{"formula": "Hf3Si2 on O-terminated diamond(110)", "xc": "r²SCAN with HSE06 band edges", "remark": "this method failed its lab check", "Schottky barrier Φn [eV]": 3.09, "Schottky barrier Φp [eV]": 2.21}
{"formula": "AlGaN2(100) [wurtzite (11-20)] covered by AuSn(0001)", "xc": "r²SCAN+rVV10", "minimum interfacial distance [Å]": 2.15, "interfacial dipole shift [eV]": -0.06}